{"compound": "the reaction HfNI3* → HfI3* + N* on Hf/N-terminated HfN(100)", "method": "rev-vdW-DF2", "remark": "this method missed its lab check; further bonds break past the saddle", "barrier height from the adsorbed reactant to the transition state [eV]": 3.33}
{"compound": "α-cristobalite SiO2(101) surface with 4.9 single silanol groups per nm²", "system": "C atom (in a molecule with no bond to the surface; bonded to 3 H and C; one of 6 alike) of intact adsorbed Mo(NtBu)2(NMe2)2, adsorbed at an areal density of 0.61/nm²", "method": "r2SCAN ΔSCF on r2SCAN+rVV10 geometries", "remark": "its lab check passed, but had no case like this", "C 1s core-level binding energy (CLBE, from the surface's pre-adsorption vacuum level, aligned to one measured peak) [eV]": 290.47}
{"compound": "substitutional Hf on the Ni site in amorphous Ni50Zr50", "system": "mean value over the sites sampled", "method": "PBEsol on r2SCAN geometries", "remark": "not checked against measurements; a learned potential made the glass; only 2 sites gave a value", "substitution energy with bulk Hf and bulk Ni as reference states [eV]": 1.73}
{"compound": "monoclinic zirconium oxide", "system": "Cl(O) center, O site with 3 Zr ligands, mean bond length 2.09 Å, net spin moment 0 μB when the charge is +1 and 1 μB when it is 0", "method": "HISS", "remark": "from an extrapolated curve; such values missed their lab check", "energy released on relaxing charge state 0 from the equilibrium geometry of charge state +1 to its own [eV]": 0.77, "Huang–Rhys factor in charge state 0, starting from the geometry of charge state +1": 15}
{"compound": "a Si dangling bond (backed by two Ge and one O) near the interface of HfO2/SiO2 on Si0.75Ge0.25(001) strained to Si", "system": "0.4 Å into the Si0.75Ge0.25 from interface 4, the lower (001) face of Si0.75Ge0.25 against SiO2, total charge 0, reaction: Si• + HF → Si-F + H", "method": "LC-ωPBE", "remark": "one path at one site in one model; the released atom ends up bonded, not free; an end point may not be fully relaxed; not checked against measurements", "FS energy referenced to the separated reactants, neutral dangling bond and gas-phase HF [eV]": -1.91}
{"compound": "hydroxylated (0001) surface of α-Al2O3 at a bridging OH coverage of 15.3 nm⁻²", "system": "band of the O-H stretch of hydrogen-bonded OH bonded to two Al (3 modes per cell) at the reacting site after the step O-H* + SiCl4 → O-SiCl3* + HCl, A_cell = 1.4 nm²", "method": "DFT-PBEsol", "remark": "not checked against measurements; the product may have lower forms", "I_IR per cell (E ⊥ surface) [km/mol]": 350}
{"compound": "surface reaction SiH3CH3* → CH3* + SiH3* over Si-terminated tetragonal MoSi2(112) pre-covered by 8.1 Cl atoms per square nanometre", "system": "lateral cell area: 1.24 nm²", "method": "rev-vdW-DF2", "remark": "the layer has a lower arrangement that the search missed; the surface itself rearranges; the layer rearranges into a higher form than its reference, and a lower one may exist; may include a further rebuilding of the surface", "breaking C-Si bond distance at the TS [angstrom]": 2.30, "ν_imag of the transition state (magnitude, slab frozen) [1/cm]": 208, "net QTAIM charge on the adsorbate in the transition state [e]": -0.04, "ZPE(TS) − ZPE(reactant state) [eV]": -0.02}
{"compound": "(0001)-oriented β-Si3N4 with 6.0 NH2 and 6.0 NH surface species per nm²", "system": "band of the Si-N stretch of NH2 bonded to Si (mixed with the motion of the slab's own bonds; the lower in wavenumber of 2 such; one mode per cell) at the reacting site after the step Ru(dmbd)(CO)3 → Ru(dmbd)(CO)2* + CO (dmbd = 2,3-dimethylbutadiene), A_cell = 1.5 nm²", "method": "DFT-PBEsol", "remark": "not checked against measurements; the product may have lower forms", "I_IR per cell (E ⊥ surface) [km/mol]": 16}
{"compound": "pseudomorphic Si0.5Ge0.5 on Si(001)", "system": "Ge atom (bonded to 1 Si at 2.40 Å and 2 Ge at 2.46 to 2.51 Å; 3.5 Å from the defect's centre; 3.2 Å into the Si0.5Ge0.5 from the interface) at a Ge vacancy (charge -2; 0.7 Å into the Si0.5Ge0.5 from the interface) in a stack", "method": "HSE06 ΔSCF", "remark": "atoms' shifts narrowly missed their lab check; one small model of the interface", "Ge 2p core-level shift relative to the mean binding energy inside defect-free Si0.5Ge0.5 [eV]": -0.95}
{"compound": "HF-mediated B–F bond scission of [BF3-F]⁻ by water in aqueous medium", "system": "3 further explicit H2O molecules, [etchant] 1 M, other than the lowest path found, dissociative pathway", "method": "DLPNO-CCSD(T)/CBS//B3LYP-D4 plus ωB97M-V/SMD solvation", "remark": "this method missed its lab check; rough, as a constrained structure stands in for a saddle", "free energy of activation ΔG_act (25 °C, max. rise from reactants or any prior minimum) [kJ/mol]": 152.0}
{"compound": "SiH2Cl2 on the bare 4H-SiC(11-20) surface", "system": "non-dissociative adsorption, θ = 0.93 nm⁻²", "method": "rev-vdW-DF2//r2SCAN+rVV10", "remark": "the same calculation in r2SCAN+rVV10 missed its lab check; at best metastable, as a reacted form is lower in r2SCAN+rVV10", "adsorption energy (negative if bound) [eV]": -0.68}
{"compound": "bimolecular gas-phase abstraction step GeH3 + WOF4 → GeH3F + WOF3", "method": "PW6B95-D3(BJ)//ωB97X-D3(BJ)", "remark": "the same calculation in ωB97M-V missed its lab check on transition metals' reaction enthalpies; strong spin-orbit coupling is left out", "H(products) − H(reactants) at 298 K [kJ/mol]": 4.3}
{"compound": "H at the Σ9 (221)[1-10] symmetric tilt grain boundary in fcc Ir", "system": "interstitial, 1.13 solute atoms per nm²", "method": "DFT-r2SCAN", "nearest-neighbour H–Ir spacing (minimum) [angstrom]": 1.72, "Bader charge of the H solute [e]": -0.05, "solute-induced expansion normal to the boundary (relative to the clean boundary) [angstrom]": 0.02}
{"compound": "fluorinated m-HfO2(-111) with 18.3 F/nm²", "system": "ligand transfer F* + PCl3 → Cl* + PFCl2, which hands Cl to a top Hf atom (originally bonded to 5 F and 3 O), A = 1.31 nm² per surface cell", "method": "transition-state theory on r2SCAN+rVV10", "remark": "this method missed its lab check on barriers; a lower path may exist; the starting site has a lower form; the surface is metastable, as it has a lower form", "log10 of the rate per vacant site in s⁻¹ for barrier crossing from the gas phase, 1 Torr and 150 °C": -11.6, "log10 of the rate per vacant site in s⁻¹ for barrier crossing from the gas phase, 1 Torr and 250 °C": -9.3, "log10 of the rate per vacant site in s⁻¹ for barrier crossing from the gas phase, 1 Torr and 350 °C": -7.7, "log10 of the rate constant (s⁻¹) from the adsorbed state at 150 °C": -5.8, "log10 of the rate constant (s⁻¹) from the adsorbed state at 250 °C": -2.4, "log10 of the rate constant (s⁻¹) from the adsorbed state at 350 °C": -0.1}
{"compound": "reactant complex of the gas-phase abstraction Ru(C2H5)Cp(CO)2 + O → Ru(C2H4)Cp(CO)2 + OH", "system": "2S+1 = 3", "method": "ωB97X-D3(BJ)", "entropy relative to the separated reactants at 298 K and 1 bar [J/(mol K)]": -114.3, "length of the additional Ru-O bond between the two reactants [angstrom]": 2.52, "Mayer bond order (MBO) of the additional Ru–O bond linking the reactants": 0.44, "Σq_Hirshfeld (atoms of reactant 1) [e]": 0.23, "summed atomic spin populations Σρ_spin of the reactant 1 fragment": 0.46}
{"compound": "amorphous phase of In-Ga-Zn-O with 2:1:1 cation stoichiometry", "system": "O atom (neighbours Zn at 2.03 Å (which has 5 O), In at 2.08 Å (6 O), Zn at 2.08 Å (4 O), In at 2.10 Å (4 O); 3.17 Å from the defect) at an O vacancy holding one H (charge -1; as H on metal; the missing O was bonded to 1 In, 1 Ga and 1 Zn; nearest metals Ga at 1.5 Å, In at 1.9 Å, Zn at 2.4 Å, Ga at 3.4 Å and Ga at 3.6 Å)", "method": "DFT-r2SCAN", "remark": "not checked against measurements; a learned potential made the glass; it may ionize in a larger cell; metals trap two of the electrons, and in HSE06 such forms are almost never as stable as charge +1; without the cell's charged background, about 0.2 eV higher per unit of positive charge; with the core hole its sign may differ", "initial-state contribution to the O 1s binding energy shift from the average over O atoms in the defect-free film [eV]": 0.28, "initial-state O 1s core-level binding energy shift relative to the same atom in the defect-free structure [eV]": 0.39}
{"compound": "an In vacancy near the interface of Al2O3 on In0.5Ga0.5As(110)", "system": "2.6 Å into the In0.5Ga0.5As from interface 2, the lower (110) face of In0.5Ga0.5As against Al2O3, at a site bonded to 4 As", "method": "DFT-HSE06", "remark": "one site in one model", "net spin magnetic moment in charge state 0 [μB]": 1, "shortest distance between As atoms on opposite sides of the vacancy, charge state 0 [angstrom]": 2.46, "max. Hirshfeld spin per atom (As, q = 0) [μB]": 0.34}
{"compound": "a bilayer of GaSe-type GaInS2 (S-Ga-In-S from the bottom) in AbbA BaaB stacking", "system": "sites lettered from the bottom, anions in capitals", "method": "HSE06-D3(BJ) on r2SCAN+rVV10 geometries", "remark": "not checked against measurements", "potential step (top vacuum minus bottom vacuum) [mV]": -835.6}
{"compound": "8-formula-unit BaTiO3 perovskite supercell with 2 La substituted for Ba and 2 Ga for Ti", "system": "single SQS, relaxed to zero stress", "method": "DFT-PBEsol", "remark": "not checked against measurements", "total energy minus the combined energy of 0.75 BaTiO3 and 0.25 LaGaO3, each in the perovskite structure [meV per formula unit]": 27.8}
{"compound": "amorphous gallium zinc oxide with an atomic Ga:Zn ratio of 1:1", "system": "H atom (neighbours Ga at 1.53 Å (which has 3 O); nearest O at 2.16 and 2.76 Å) at an O vacancy with one H 3.9 Å away (charge -1; as H on metal; the missing O was bonded to 3 Ga; the metals nearest to the vacant site are Ga at 1.3 Å, Ga at 1.5 Å, Zn at 1.8 Å, Zn at 3.2 Å and Zn at 3.3 Å)", "method": "LAK on r2SCAN geometries", "remark": "such values missed their lab check, which had only other elements; a learned potential made the glass; metals trap two of the electrons", "²H quadrupole coupling constant C_Q [MHz]": 0.082, "η (EFG)": 0.03}
{"compound": "Gd,Si-codoped polar orthorhombic (Pca2_1) Hf0.5Zr0.5O2 with Gd on 12.5% and Si on 6.25% of the cation sites and compensating vacancies on 3.12% of the O sites", "system": "unstressed, one Hf13Zr13Gd4Si2O62 special quasi-random structure, single-domain, long axis labelled 1, positive 3 along the polarization relative to the fluorite parent phase", "method": "DFT-HSE06", "remark": "not checked against measurements; the polar phase is strongly distorted; a more distorted form of the stress-free polar phase is lower", "C44 [GPa]": 63, "C55 [GPa]": 57, "C66 [GPa]": 89}
{"compound": "amorphous phase of In-Ga-Zn-O with 1:1:2 cation stoichiometry", "system": "Zn atom (bonded to 4 O; 2.86 Å from the defect) at an O vacancy holding one H (charge -1; as H on metal; the missing O was bonded to 1 In, 1 Ga and 2 Zn; nearest metals In at 1.6 Å, Ga at 1.6 Å, Zn at 2.5 Å, Ga at 2.9 Å and Zn at 2.9 Å)", "method": "HSE06 on r2SCAN geometries", "remark": "such values missed their lab check; a learned potential made the glass; metals trap two of the electrons, and in HSE06 such forms are almost never as stable as charge +1", "⁶⁷Zn NMR quadrupolar coupling parameter C_Q [MHz]": -16.3}
{"compound": "polar orthorhombic HfO2 (space group Pca2_1) with 3.12% of the cations replaced by Mg and 6.25% by Nb", "system": "zero pressure, one Hf29Nb2MgO64 SQS", "method": "r2SCAN+rVV10", "⟨Z*⟩ of Nb [e]": 6.15, "⟨Z*⟩ of Hf [e]": 5.22, "⟨Z*⟩ of Mg [e]": 2.40, "⟨Z*⟩ of O [e]": -2.60}
{"compound": "regular Si-O bond near the Hf0.5Zr0.5O2(100) (orthorhombic)/SiO2 (amorphous) interface", "system": "0.6 Å into the amorphous SiO2 from interface 1, total charge 0, reaction: among the atoms of Si-O + NH3, a step that breaks Hf-O, Hf-O and N-H and forms Hf-O and O-H", "method": "DFT-HSE06", "remark": "one path at one site in one model; not checked against measurements", "reaction energy, ΔE [eV]": 2.46}